SiBr<sub>3</sub>CH<sub>3</sub> adsorbate on the Si termination of HfSi(210) (axis convention b < c < a)
functional: rev-vdW-DF2
zero-point energy change on adsorption: 0.01 eV
net Bader charge on the adsorbate: -0.12 e
work function change on adsorption (one adsorbate per 1.07 nm²): -0.54 eV
highest harmonic wavenumber of the adsorbate: 3034 cm-1

AlH<sub>2</sub>Cl on η2-CuAl(001) with mixed Al/Cu termination (cell axes ordered b < c < a)
functional: rev-vdW-DF2
zero-point energy change on adsorption: 0.07 eV
net Bader charge on the adsorbate: -0.70 e
work function change on adsorption (one adsorbate per 1.23 nm²): 0.65 eV
highest harmonic wavenumber of the adsorbate: 1496 cm-1